Simulation summary

| Crystal | System | Method | Magnetisation integrated within the F's atomic spheres at t = 6.74 fs [μ_B] | Magnetisation integrated within the F's atomic spheres at t = 14.9 fs [μ_B] | Magnetisation integrated within the F's atomic spheres at t = 25.32 fs [μ_B] | Magnetisation integrated within the F's atomic spheres at t = 36.3 fs [μ_B] | Magnetisation integrated within the F's atomic spheres at t = 52.45 fs [μ_B] | Magnetisation integrated within the F's atomic spheres at t = 71.13 fs [μ_B] |
|---|---|---|---|---|---|---|---|---|
| Si(100)(2×1) with Cl–Si–Si–Cl dimers after replacement of Cl by F to a coverage of 3.4 × 10¹⁴ atoms/cm² | recoil ejection of F from the surface, single trajectory, F bonded to 1 surface Si atom and 0.42 Å lower than the highest atom, given 6.889 eV of kinetic energy along the outward normal, 1.18 nm² supercell, T = 0 K | r2SCAN molecular dynamics | 0.00 | 0.00 | 0.33 | 0.48 | 0.57 | 0.60 |